| crystal | space group | system | functional | remark | valence band maximum below the vacuum level [eV] |
|---|---|---|---|---|---|
| Cl6Cs2KRh | No. 225 | (110) surface plane, 7.4 Å thick film | PBEsol | - | 5.20 |
| SrScCuTe3 | P21/m | (010) surface, 8.4 Å film | LDA | - | 5.01 |
| Si2Te | - | nanosheet | N12-SX | - | 4.23 |
| BiCuPdSe3 | No. 19 | (010) surface plane, 7.9 Å thick film | r2SCAN | - | 5.30 |
| YF3 | P-3c1 | (0001) surface, 10.4 Å film | SCAN+rVV10 | - | 9.25 |
| Sc2Se3 | No. 70 | (010) surface plane, 8.0 Å thick film | r2SCAN | - | 5.53 |
| CsSe3Te | No. 14 | (001) surface plane, 19.6 Å thick film | v2-sregTM | - | 3.96 |
| CsK2AsO4 | I-42m | (100) surface, 9.6 Å film | HSE06 | - | 6.21 |
| Hf2S5SeTi | - | nanosheet | PBEsol | - | 5.86 |
| As2Si | - | neutral As vacancy (site 3 of 4) in a sheet, supercell size: 48 atoms | HISS | - | 5.92 |
| Br3Sc | - | nanosheet | LDA | - | 7.24 |
| Hg2MgTe4Zn | No. 160 | (11-20) surface plane, 9.0 Å thick film | PBEsol | - | 5.18 |
| Mg2Cd3STe4 | Cm | (010) surface, 9.0 Å film | vdW-DF2 | - | 5.84 |
| HfS6TiZr | - | Cl substitutional on S (next to 2 Hf and 1 Zr) in a sheet, doped with 5.56% chlorine | HSE06 | doubtful: the k-mesh, or the interpolation on it, may be too coarse | 6.57 |
| In2SSe | No. 186 | nanosheet, 1 layer thick | HSE06+D3 | doubtful | 6.72 |
| CdHg2ZnS4 | P3m1 | (11-20) surface, 8.1 Å film | r2SCAN+rVV10 | - | 6.07 |